First-principles data

Compound & Space group & System & Method & Remark & Result \\
\hline
4-atom Al cluster on TiN(111) terminated by a complete NH layer at the positions of the next N layer & - & lowest-energy geometry found, no chemical reaction with the support & RPBE & the same calculation in r2SCAN+rVV10 missed its lab check; an idealized termination & −E$_{form}$ per atom of the adsorbed cluster, relative to isolated adatoms (positive = stable) -0.11 eV; adatom detachment energy (one atom, final state an isolated adatom) 0.13 eV; formation energy per atom with respect to bulk metal 0.44 eV; energy released per atom on forming the adsorbed cluster from free gas-phase atoms (positive if exothermic) 2.72 eV; reaction energy for dissociation into adsorbed fragments of 2 and 2 atoms 0.05 eV \\
gas-phase reaction Hf(CH3)2Cp2 + SiH(NH2)3 → HfH(CH3)Cp2 + Si(CH3)(NH2)3 & - & second reactant: a molecular model of a hydride on nitride; surface modeled: silicon nitride & ωB97M-V//ωB97X-D3(BJ) & - & quantum tunnelling correction factor at 100 °C from the Eckart model for the highest transition state 1; quantum tunnelling correction factor at 200 °C from the Eckart model for the highest transition state 1; quantum tunnelling correction factor at 300 °C from the Eckart model for the highest transition state 1; quantum tunnelling correction factor at 400 °C from the Eckart model for the highest transition state 1 \\
clean Rh(111) surface & - & O atom (bonded to O, and to Rh of the surface; one of 2 alike) of intact adsorbed O3, adsorbate coverage of 1.01 per nm² & r2SCAN+rVV10 & at best metastable, as a reacted form is lower & length of the O–O bond 1.45 Å; O–Rh bond length to the surface 1.97 Å; vertical distance above the highest heavy atom of the adsorbate-free surface 1.9 Å \\
CoSn-type NiIn & - & monocrystalline with (10$\bar{1}$0) top facet, current flow in the plane of that facet and normal to [0001], zero surface specularity & r2SCAN + a Boltzmann size-effect model & not checked against measurements; its bulk resistivity comes from a calculation that missed its lab check & 295 K resistivity of a 5 nm-thick film 42.9 μΩ·cm; 295 K resistivity of a 10 nm-thick film 33.6 μΩ·cm; 295 K resistivity of a 20 nm-thick film 28.3 μΩ·cm \\
SiF$_2$ adsorbed on OH-terminated amorphous Al$_2$O$_3$ (7.2 OH nm⁻²) & - & not dissociated, surface concentration 0.90E14 cm-2 & r2SCAN+rVV10 & one small patch, and a learned potential made the glass; the surface is metastable, as it has a lower form; a bond of the surface opens & energy cost of deforming the surface to its adsorbed geometry 0.37 eV; ΔE$_{def}$ of the adsorbate 0.16 eV; ΔE$_{int}$ of the deformed adsorbate and slab -2.38 eV; nonlocal dispersion component of E$_{ads}$ -0.26 eV; change in zero-point energy upon adsorption 0.05 eV; largest harmonic wavenumber of the adsorbed species 744 cm⁻¹ \\
gaseous PdI2 & - & name: palladium diiodide & ωB97M-V without VV10//ωB97X-D3(BJ) & not checked against measurements & average static electronic dipole polarizability 15.4 Å³ \\
Re_Ti substitutional defect in amorphous Ti$_{42}$C$_{17}$N$_{41}$ & - & site-averaged & PBEsol on r2SCAN geometries & not checked against measurements; a learned potential made the glass & ΔE$_{sub}$, reference: bulk Re, bulk Ti 3.13 eV \\
the reaction Mo(CH2CHCH2)* + H* → Mo* + CH3CHCH2* on Mo(111) & - & - & rev-vdW-DF2 & the saddle is only one stage's, and another may be higher; DFT didn't follow the whole path; the saddle is mainly another motion than the bond's breaking & stretched Mo-C bond length in the TS geometry (bond breaking) 2.44 Å; forming C-H bond distance at the TS 1.10 Å; absolute value of the transition-state imaginary frequency, frozen slab 103 cm⁻¹; q$_{Bader}$(ads) at the TS -0.35 e; zero-point energy correction to the forward activation energy 0.09 eV \\
Ni substituting for N in free-standing single-layer h-BN & - & - & HSE06 & a hybrid suits the metal reservoir poorly; not checked against measurements & formation energy when neutral (from fcc Ni and N2 gas) 7.65 eV \\
amorphous HfF4 & - & reaction Hf* + 4 F* + 3 SiI4(g) → Hf vacancy + HfFI3(g) + 3 SiFI3(g) at a top Hf atom (originally bonded to 6 F), 1.39 nm² cell & r2SCAN+rVV10 & this method missed its lab check on which materials etch; one site of one small amorphous model & overall reaction energy, normalized per atom removed 2.26 eV \\
Ru in place of one Al atom 2.1 Å below the Al/Co-terminated CoAl(110) surface & - & - & rev-vdW-DF2 & this method missed its lab check on pure metals; magnetic, but relaxed without spin & formation energy of substitutional Ru on the Al site (referenced to the elemental solids) 2.20 eV \\
gaseous BH2(OMe) & - & name: methoxyborane & ωB97M-V//ωB97X-D3(BJ) & - & O 2p weight in the hole orbital created by vertical ionization 39 %; H 1s weight in the hole orbital created by vertical ionization 38 %; B 2p weight in the hole orbital created by vertical ionization 14 %; portion of the vertically ionised orbital falling outside the shells occupied in the free atoms 4 %; rms radius of the hole orbital for vertical ionization 1.6 Å \\
(101)-oriented α-cristobalite SiO$_2$ with a single-silanol surface concentration of 4.9 × 10¹⁴ cm⁻² & - & surface O atom (bonded to H and Si, and to Hf of the adsorbate; level with the adsorbate-free surface's top heavy atom) beside the adsorbed product of the step Hf-O-H* + Hf(NMe2)4 → Hf-O-Hf(NMe2)3* + HNMe2 (earlier: HfCl4 binds at O-H and loses Cl as HCl, then H2O replaces the grafted group's Cl with OH, releasing HCl (three times)), adsorbate coverage of 0.61 per nm² & HSE06 ΔSCF on r2SCAN+rVV10 geometries & its lab check passed, but had no case like this; the product may have lower forms & O 1s BE (vs. E$_{vac}$ of the adsorbate-free surface, one-point calibration to experiment) 539.45 eV; O 1s binding energy shift relative to the substrate peak 1.50 eV \\
Si–N bond cleavage in Si(NH$_2$)$_2$F-NHSiH$_3$ (silicon nitride cluster model) via acid hydrolysis with aqueous H$_3$O⁺ & - & 2 extra explicit H2O, [etchant] = 1 M, associative pathway & ωB97M-V/SMD//B3LYP-D4 & this method missed its lab check; probably overstates the barrier, as another protonated group would leave first; another path, with a much lower barrier, may be taken instead; ωB97M-V's Si-N barriers are far below those from measured etch rates & ΔG‡(25 °C, largest rise from reactants or any earlier minimum) 45.2 kJ mol⁻¹; log₁₀(k$_{TST}$/s⁻¹) per bond (25 °C, [etchant] = 1 M) 4.9 \\
zirconium boride (ZrB$_2$) & P6/mmm, #191 & H$_{\mathrm{i}}$ migration, slowest axis [001], without tunneling correction & r2SCAN + harmonic transition-state theory & not checked against measurements & log10 of the diffusion coefficient in m²/s at 100 °C -21.0; log10 of the diffusion coefficient in m²/s at 400 °C -14.3; log10 of the diffusion coefficient in m²/s at 800 °C -11.1; Arrhenius activation energy E$_a$ of diffusion at 400 °C 1.12 eV; log10 of the diffusion pre-exponential factor D$_0$ (m²/s) at 400 °C -5.9 \\
one Zn atom on substrate-free monolayer 1H-MoS$_2$ with one vacant Mo site & - & adsorption configuration, supercell of 80 atoms excluding the adatom & HSE06+rVV10 on r2SCAN+rVV10 geometries & - & energy of the highest occupied state referenced to the atom-side vacuum level -6.17 eV; energy of the lowest unoccupied state referenced to the atom-side vacuum level -5.42 eV \\